DD-r2SCANH gives C3H12GaN (R3m, no. 160) (at 6 GPa) a computed electronic band gap of 8.28 eV.